| Crystal | Space group | Case | Theory | Remark | Work function [eV] |
|---|---|---|---|---|---|
| (010) Na2 Ni2 S4 Ti1 surface | C2/m, no. 12 | film thickness 7.0 Å | r2SCAN | - | 4.78 |
| Hf3Zr3GaBi2 | P-62m | (10-10) surface, 13.2 Å film | HSE06 | - | 3.56 |
| (010) P1 S2 Se3 Y6 surface | C2/m, no. 12 | film thickness 5.9 Å | PBEsol | - | 2.68 |
| HfZrTiS6 | - | Cl substituting for S (next to 2 Hf and 1 Zr) in a sheet, 8.33% Cl | r2SCAN | doubtful | 5.37 |
| (010) As2 Au1 In1 surface | C2/m, no. 12 | film thickness 5.5 Å | r²SCAN+SOC | - | 3.93 |
| MnAl | Pm-3m | (110) surface, 14.4 Å film | r²SCAN+rVV10 | - | 4.50 |
| Rh3PtAl4 | P4/mmm | (110) surface, 4.1 Å film | r2SCAN | - | 4.83 |
| (100) As2 Ba1 Pt2 surface | I4/mmm, no. 139 | film thickness 4.5 Å | PBEsol | - | 3.57 |
| (10-10) Rh4 Sc3 Zn1 surface | R-3m, no. 166 | film thickness 6.4 Å | r2SCAN | - | 3.79 |
| (110) Al1 Au2 Zr1 surface | Fm-3m, no. 225 | film thickness 4.6 Å | PBEsol | - | 4.39 |
| S1 Se3 Sn1 Ta1 | - | Se-site Bi (next to 1 Sn and 2 Ta) in a sheet, 16.7% Bi doping | AM05 | doubtful | 4.80 |
| (11-20) Co1 Ni1 Si3 Ta1 surface | R3m, no. 160 | film thickness 7.7 Å | PBEsol | - | 4.59 |
| (11-20) Au1 Bi2 Cu3 Sn2 surface | P3m1, no. 156 | film thickness 4.3 Å | EV93 | - | 3.71 |
| (110) Ni2 Pd1 Sc3 surface | P4/mmm, no. 123 | film thickness 9.0 Å | SCAN+rVV10 | - | 3.66 |
| (100) Eu1 Ga4 surface | I4/mmm, no. 139 | film thickness 6.5 Å | PBEsol | - | 4.11 |
| (100) C1 Hf2 N1 Zr2 surface | Cmmm, no. 65 | film thickness 7.5 Å | HSE06 | - | 3.45 |
| (001) La4 Se5 Y1 surface | I4/m, no. 87 | film thickness 6.0 Å | r2SCAN | - | 2.68 |
| (100) Mo1 Ta3 surface | Pmma, no. 51 | film thickness 4.6 Å | r²SCAN+SOC | - | 4.63 |
| (001) Np1 Si1 surface | Cmcm, no. 63 | film thickness 13.6 Å | HSE06 | - | 3.95 |
| (010) Ru1 Ta1 Ti4 surface | C2/m, no. 12 | film thickness 6.7 Å | optB88-vdW | - | 4.10 |
| (10-10) Ag3 Te1 surface | P63/mmc, no. 194 | film thickness 10.7 Å | PBEsol | - | 4.53 |
| (11-20) C2 In1 S1 Sc4 surface | P-6m2, no. 187 | film thickness 6.7 Å | PBEsol | - | 3.07 |
| (11-20) Co1 Ge1 Nb1 surface | P63mc, no. 186 | film thickness 6.0 Å | LDA | doubtful | 4.55 |
| (110) Pt1 Rh2 Ru1 surface | P4mm, no. 99 | film thickness 3.8 Å | PBEsol | - | 5.44 |
| LiUN2 | I41/amd | (001) surface, 11.0 Å film | PBEsol+D3(BJ) | - | 1.84 |
| (11-20) Hf1 Ni2 Ti1 surface | R-3m, no. 166 | film thickness 8.3 Å | HSEsol | - | 3.91 |
| (101) La4 Sc1 surface | I4/mmm, no. 139 | film thickness 3.6 Å | r2SCAN | - | 2.91 |
| Fe1 Ta1 Zr2 | - | slab cut parallel to the (110) plane, approx. thickness 9 Å, Ru instead of the outermost Fe | HSE06 | - | 4.17 |
| (100) Nb2 Pt5 Rh5 surface | C2/m, no. 12 | film thickness 15.6 Å | r2SCAN | - | 4.57 |
| Se5 Ta1 Te1 Zr2 | Cm, no. 8 | free-standing 2D crystal, 1 monolayer | HSE06+D3(BJ) | doubtful | 4.97 |
| (110) L21 ScCu2Ga surface | - | film thickness 6.5 Å | PBEsol | - | 4.06 |
| (001) La5 Pt2 surface | C2/c, no. 15 | film thickness 7.2 Å | PBEsol | - | 3.01 |